DFT results

cubic perovskite potassium nickel trifluoride (No. 221) | PBEsol+U | maximum spin magnetic moment on a single atom: 1.784 Bohr magnetons [experiment: ordered moment = 1.9 μB (perovskite, for Ni, neutron diffraction)]
CdP2Zr2 (No. 99), external pressure of 10 GPa | PBEsol | N(E) within ~0.2 eV of EF: 0.591 states/eV per atom
Mg4CdTe5 (R3m) | PBE | calculated lowest direct band-gap energy E_dir: 1.608 eV
Ge2IrPt3Si2 (No. 6), under biaxial strain of +3% in the (010) plane, other dimensions fixed | LDA | N(E) within ~0.2 eV of EF: 0.272 states/eV per atom
ZrVW (Imma) | PBE | atomic volume: 17.6 Å^3/atom
Br3Cs2I3Zr (No. 160) | MACE-MPA-0 (machine-learned potential) | E_form: -1.64 eV per atom
Pd3AgAuIn (P3m1), on the lattice of Pd3AgCuIn | PBE | N(E) within ~0.2 eV of EF: 0.357 states/eV per atom
BaSn2 (No. 164) | PET-OMat-S (machine-learned potential) | lowest optical phonon frequency at Γ (imaginary shown as negative): 84.77 cm^-1